Simulation summary

Within AFQMC on the volume (against r2SCAN), SrY2Te4 [P2/m] is found to have a volume correction ΔV/V from AFQMC of -2.6 %.
Within AFQMC on the volume (against r2SCAN), ScAlCO [P6$_{3}$mc] is found to have a volume correction ΔV/V from AFQMC of 0.0 %.
Within AFQMC on the volume (against r2SCAN), Sr$_{2}$OsH$_{6}$ [Fm$\bar{3}$m] is found to have a volume correction ΔV/V from AFQMC of -2.4 %.